Relaxed structures from a DFT study of the gas-phase abstraction SiH(N(CH3)2)3 + Cl → Si(N(CH3)2)3 + HCl

They can include metastable forms and fragments. Learned potentials proposed many of the starting structures.

The reactants' complex (6 C, 1 Cl, 19 H, 3 N and 1 Si atoms, doublet), relaxed in ωB97X-D3(BJ):
30
pbc="F F F"
C -0.563 -2.265 0.586
H 0.528 -2.246 0.467
H -0.99 -2.74 -0.32
H -0.795 -2.927 1.441
N -1.084 -0.934 0.807
C -2.529 -0.895 0.944
H -2.865 0.13 1.163
H -3.047 -1.23 0.024
H -2.863 -1.542 1.775
Si -0.286 0.546 0.458
H -0.725 1.556 1.437
N 1.446 0.21 0.732
C 1.868 -0.185 2.066
H 1.211 0.279 2.814
H 2.899 0.154 2.248
H 1.819 -1.283 2.18
C 2.32 -0.214 -0.348
H 1.977 0.23 -1.291
H 2.322 -1.315 -0.443
H 3.347 0.129 -0.154
N -0.601 1.08 -1.126
C -0.54 2.476 -1.52
H -0.484 3.121 -0.634
H -1.44 2.749 -2.102
H 0.351 2.692 -2.138
C -0.781 0.158 -2.229
H -0.87 -0.874 -1.858
H 0.063 0.193 -2.945
H -1.702 0.393 -2.794
Cl 2.012 2.554 0.76
